## otherwise hydrogen-terminated Si(110) surface, reaction H2O(g) → OH* + H* (dissociative adsorption) at two bonded surface atoms (bare Si and bare Si), cell cross-section 1.25 nm² parallel to the surface
HSE06-D3(BJ)//r2SCAN+rVV10 with a CCSD(T) cluster correction results
remark: not checked against measurements
adsorption energy before reaction (negative if bound): -0.85 eV
reaction energy (from the separated reactants to the product): -2.82 eV

## silanol-terminated alpha-cristobalite SiO2 (101) surface, 4.9 OH nm⁻², all single silanols, etch step (*O)2SiF2 + H2O(g) → (*O)SiF2(OH) + *OH (H2O breaking the Si-O back bond; once the site has reacted with 1 HF), simulation cell with a 1.63 nm² cross-section parallel to the surface
RPBE//r2SCAN+rVV10 results
remark: not checked against measurements
adsorption energy before reaction (negative if bound): -0.36 eV
reaction energy (from the separated reactants to the product): 0.30 eV
reaction energy (from the separated reactants to the product, at the best site found): -0.04 eV